Calculated properties

Ti2MoCo [P4/mmm]; LDA; density of states within about 0.4 eV of the Fermi level 0.974 states/eV per atom; largest spin moment on one atom 0.000 μB